lanthanum indium nitride La<sub>9</sub>In<sub>3</sub>N<sub>2</sub> [P-3m1], Sn<sub>In</sub> (site 2 of 2), 1-in-6 replacement by AM05 → N(E) within ~0.4 eV of E<sub>F</sub> 0.899 states/eV per atom
Hg<sub>4</sub>Pb<sub>4</sub>Se<sub>7</sub>S [P3m1] by GGA-PBEsol → formation energy from the elements -0.32 eV atom⁻¹
SrGeV<sub>2</sub>O<sub>8</sub> (1 0 0) surface [C2/m], slab thickness = 8.4 Å by HSE06 → surface energy σ 1.87 J/m^2
ordered HgS₀.₂Se₀.₂Te₀.₆ [Cm], Te-site Cl (Cl_Te) (site 3 of 3), 1/9 substitution by GGA-PBEsol → ΔE<sub>sub</sub> -0.41 eV
terbium manganese gallium silicide Tb<sub>3</sub>Mn<sub>3</sub>Ga<sub>2</sub>Si [P31m] by PBEsol+SOC → N(E) within ~0.4 eV of E<sub>F</sub> 2.622 states/eV per atom, highest spin moment of any atom 5.735 Bohr magnetons, largest magnitude of the atomic orbital moment μ<sub>L</sub> 1.485 Bohr magnetons
L10 VIr [P4/mmm], Al substituting for V, 1 in 16 by r2SCAN+SOC (remark: doubtful: it includes the strain energy of another functional's geometry) → ΔE<sub>sub</sub> -0.54 eV
Ba3Sr3Ca [P63/m] by r2SCAN+SOC → N(E) within ~0.4 eV of E<sub>F</sub> 1.480 states/eV per atom
In<sub>7</sub>TiAs<sub>5</sub>Sb<sub>3</sub> [Cm], near pair by r2SCAN+D3(BJ) (remark: doubtful: it includes the strain energy of another functional's geometry) → pair interaction energy E<sub>int</sub> (negative values indicate attraction) -0.165 eV
Mg-Zn-Al compound Mg<sub>6</sub>ZnAl [C2/m], Mg<sub>Al</sub><sup>0</sup>, 32-atom supercell by SCAN → N(E) within ~0.4 eV of E<sub>F</sub> 0.381 states/eV per atom
Ba-Mg-Au compound BaMgAu [P4/nmm] by r²SCAN → N(E) within ~0.2 eV of E<sub>F</sub> 0.684 states/eV per atom
potassium mercury sulfide KHgS [C2/m], (0 0 1) surface, slab thickness = 21.3 Å by optB88-vdW → theoretical bandgap 1.00 eV
Al<sub>3</sub>NiRh<sub>2</sub>Zr<sub>2</sub>Hf [Amm2] by r2SCAN+rVV10 → formation energy from the elements -0.84 eV atom⁻¹
Au-Ag-In compound AuAgIn<sub>4</sub> [P4/mmm], (1 0 1) surface, slab thickness = 11.3 Å by HSE06 (remark: doubtful: it includes the strain energy of another functional's geometry) → surface energy σ 0.62 J/m^2
Mo-Ir-Rh compound Mo<sub>2</sub>Ir<sub>3</sub>Rh<sub>3</sub> [P-6m2], Fe<sub>Ir</sub>, 1-in-9 replacement by HISS → N(E) within ~0.4 eV of E<sub>F</sub> 0.472 states/eV per atom, spin polarisation near the Fermi level -7.92 %, total spin magnetic moment of the cell 0.140 Bohr magnetons, highest spin moment of any atom 3.333 Bohr magnetons
yttrium copper oxide Y<sub>2</sub>Cu<sub>2</sub>O<sub>5</sub> [C2/m], (0 1 0) surface, slab thickness = 5.8 Å by r²SCAN → theoretical direct band gap 0.241 eV
magnesium yttrium copper silicide Mg<sub>3</sub>Y<sub>3</sub>CuSi<sub>2</sub> [P-62m], Mg<sub>Si</sub><sup>0</sup>, 27-atom supercell, elemental reference states by r²SCAN → ΔE<sub>f</sub> 2.65 eV
Ru-Pt-Cu-Al compound Ru<sub>2</sub>PtCuAl<sub>2</sub> [P4/mmm], Ag<sub>Pt</sub>, 1-in-4 replacement by r2SCAN+SOC → ΔE<sub>sub</sub> 1.69 eV
lithium cadmium iodide LiCdI<sub>3</sub> [C2/m], two-dimensional (2D) nanosheet, layer count 2 by HSE06+D3 → theoretical bandgap 3.79 eV
MgCd2O3 [Cmc21], (100) surface, 5.3 Å film by sX-LDA → E<sub>vac</sub> − E<sub>VBM</sub> 6.38 eV
Mg-Pt-Al compound MgPt<sub>6</sub>Al [P4/mmm], Mg<sub>Pt</sub><sup>0</sup> (next to 4 Al and 8 Pt), 32-atom supercell, elemental reference states by HSE06 (remark: doubtful: it includes the strain energy of another functional's geometry) → ΔE<sub>f</sub> -1.08 eV
Al<sub>2</sub>InPSb<sub>2</sub> (11-20) surface [P3m1], slab thickness = 6.4 Å by r2SCAN+SOC → EA 4.72 eV
Ca-Mg-Ag compound Ca<sub>4</sub>MgAg [P4/mmm], Au<sub>Ag</sub>, 1-in-4 replacement by HSE06 → ΔE<sub>sub</sub> -0.97 eV
ScZrZn2 [Cmcm], (010) surface, 4.7 Å film by LDA (remark: doubtful: it includes the strain energy of another functional's geometry) → surface energy σ 1.62 J/m^2
Cu-Zn-Sn compound Cu<sub>14</sub>ZnSn [Amm2] by r²SCAN → N(E) within ~0.4 eV of E<sub>F</sub> 0.293 states/eV per atom
Ta3V2C5 [R-3m], neutral Ta vacancy (site 1 of 2), 40-atom cell, from the pure elements by r²SCAN → ΔE<sub>f</sub> 3.93 eV
indium gallium arsenide InGa<sub>6</sub>As<sub>7</sub> [Cm], P<sub>As</sub> (site 5 of 7), 1-in-21 replacement by GGA-PBEsol → ΔE<sub>sub</sub> -0.11 eV
Mn-Ru-Bi compound MnRuBi<sub>4</sub> [P2/m] by GGA-PBEsol → formation energy from the elements 0.18 eV atom⁻¹
lanthanum phosphide La<sub>3</sub>P<sub>2</sub> [R-3m], (11-20) surface, slab thickness = 4.1 Å by GGA-PBEsol → WF 2.33 eV
Rh-Sn compound Rh<sub>7</sub>Sn [Fm-3m], In<sub>Sn</sub>, 1-in-4 replacement by LDA → N(E) within ~0.4 eV of E<sub>F</sub> 1.117 states/eV per atom
Cu-Al compound Cu<sub>4</sub>Al<sub>3</sub> [R3m], (11-20) surface, slab thickness = 5.4 Å by OFR2 → WF 4.26 eV
aluminum germanide Al<sub>8</sub>Ge [I4/mmm] by PBEsol+D3(BJ) (remark: doubtful) → N(E) within ~0.4 eV of E<sub>F</sub> 0.445 states/eV per atom
hafnium zirconium tantalum silicide HfZrTa<sub>2</sub>Si<sub>2</sub> [I4mm], (1 0 0) surface, slab thickness = 5.7 Å by GGA-PBEsol → N(E) within ~0.2 eV of E<sub>F</sub> 1.090 states/eV per atom